HSE06 hybrid DFT run on MgYScAl in F-43m finished: cell volume per atom = 22.8 A^3/atom
PET-OMAD-S (machine-learned potential) run on Mg2SiGeO6 in R3 finished: cell volume per atom = 9.3 A^3/atom
rMS-RPBEl run on KAgC2 in P4/mmm, -0.75% biaxial strain in the (110) plane finished: cell volume per atom = 26.2 A^3/atom
r2SCAN meta-GGA run on Mg2Sn2Se3Te in Cm finished: cell volume per atom = 25.8 A^3/atom
mBEEF run on MgZn5O6 in P-3m1 (remark: doubtful: the cell isn't fully relaxed) finished: cell volume per atom = 9.8 A^3/atom
PET-MAD-S 1.6 (machine-learned potential) run on InGa3P2As2 in R3m finished: cell volume per atom = 22.9 A^3/atom
DFT (PBEsol) run on In2Al2As3Sb in R3m finished: cell volume per atom = 26.9 A^3/atom
DFT-LDA run on W2AlRh in Pmm2 finished: cell volume per atom = 14.5 A^3/atom